Simulation summary

compound  symmetry  theory  unscreened Drude plasma energy [eV]  lowest plasmon energy ħω_pl [eV]  localised surface plasmon Q factor (−ε1/ε2) for 633 nm light  percentage of solar radiation absorbed by an opaque slab [%]  visible transmittance T_vis at a film thickness of 10 nm [%]  energy width ΔE of the hyperbolic window [eV]
TaNi4Zn3  P4/mmm, tetragonal  r2SCAN  5.20  14.47  0.42  36  29  0.00